First-principles data

a mean-field microkinetic model on optB88-vdW//rev-vdW-DF2 (worse than guessing on published processes) gives the Ru(acac)3/Al(CH₃)₃ thermal ALD process for Ru on Ru(0001) (doses: 10 Pa for 2 s then 100 Pa for 10 s, with 5 s purges, acac: acetylacetonate) (remark: this model missed its lab check; the model has no sink for the precursor's carbon, so any that stays limits growth; no growth of Ru, with solid C favoured; that may be false, as this functional puts deposition too far uphill) a net Ru growth per cycle at 200 °C of 0.00 atoms/nm².